First-principles data

At the DFT-r2SCAN level, the Mo-terminated A15 Mo3Si(001) / 7 Cl atoms per nm² / Mo2Si-terminated A15 Mo3Si(001) junction (listed from the bottom up, close-packed rows parallel) (remark: an idealized interface; a lower structure may exist) shows a mean net atomic charge of interlayer Cl (Bader analysis) of -0.64 e, a closest Cl-Si approach of 3.13 Å and a closest Cl-Mo approach of 2.36 Å.
At the DFT-r2SCAN level, the W-W contact between bcc (110) faces with interfacial Cl at 3.5 at/nm² (bottom-to-top order, close-packed directions parallel) (remark: an idealized interface; a lower structure may exist) shows a mean net atomic charge of interlayer Cl (Bader analysis) of -0.77 e and a closest Cl-W approach of 2.29 Å.